Simulation summary

| compound | space group | theory | result |
|---|---|---|---|
| C₁₁H₁₀N₄O₃ | P-1 | HSE06 | calculated Eg^dir 3.78 eV; calculated band gap including spin-orbit coupling 3.77 eV |
| Gd1 O6 Pb2 Sb1 | C2/m | r2SCAN | number of electrons in occupied 6s states per Pb atom 1.9; occupied Pb 6s band center relative to the valence band maximum -5.74 eV; number of electrons in occupied 6p states per Pb atom 0.9; occupied Pb 6p band center relative to the valence band maximum -2.85 eV; number of electrons in occupied 5d states per Gd atom 1.3; occupied Gd 5d band center relative to the valence band maximum -3.43 eV |
| O11 P3 Ru1 Si1 | R-3c | r2SCAN shifted to the HSE06 gap | refractive index in the long-wavelength limit 1.68; high-frequency dielectric constant ε∞ 2.84; real part of the complex refractive index at 589 nm 1.72; long-wavelength Δn 0.015; birefringence at a wavelength of 589 nm 0.032; threshold energy for direct absorption of 1 per micrometer 2.54 eV |
| As2SO6 | P21212 | r2SCAN+rVV10 | mh* (∥ c) 1.2 m0; a-axis hole effective mass 2.0 m0; hole effective mass along [010] 3.0 m0 |
| Al2 Nb1 V1 | I4/mmm | r2SCAN | width of the photon-energy range with hyperbolic dispersion 0.00 eV; mean imaginary part of the interband dielectric function from 800 to 2500 nm 48 |
| Ag4 Al4 Y3 | Immm | r2SCAN | real relative permittivity (n² − k²) at 633 nm -5.0; optical dielectric constant (imaginary part, 633 nm) 11 |
| In2 S7 Sn3 | P2₁/m | r2SCAN | Pugh's ductility index (B/G) 1.64; longitudinal sound velocity vL 3.81 km s⁻¹; vt 2.21 km s⁻¹; mean sound speed 2.45 km s⁻¹; θ_Debye 256 K; minimum lattice thermal conductivity 0.56 W/(m·K) |
| Au1 Pd1 Pt1 Zn1 | P4mm | r2SCAN | imaginary dielectric function ε2 (interband only) at 3 eV 9.8; imaginary dielectric function ε2 (interband only) at 5 eV 5.4 |
| Rb4Y3USe8 | R-3m | r2SCAN+rVV10 | effective hole mass parallel to the ab plane 1.1 m0; mh* (∥ c) 47 m0 |
| Ba2 Ca3 Sr1 Te6 | C2/m | r2SCAN+rVV10 | mean Ba Bader volume 28.4 Å³; mean Sr Bader volume 21.1 Å³; mean Ca Bader volume 15.3 Å³; mean Te Bader volume 52.1 Å³ |
| NaBi5Ta4O18 | Cm | r2SCAN | volume per atom 13.5 A^3/atom |
| Au1 Pd3 Sr2 | R-3m | r2SCAN | reflectance (λ = 450 nm) 49 %; reflectance (λ = 550 nm) 59 %; reflectance (λ = 633 nm) 58 %; reflectance (λ = 650 nm) 57 % |